Simulation summary

Q: What does DFT-r2SCAN give for VTiNbO6 in Cm, No. 8?
A: The theoretical band gap is 0.49 eV.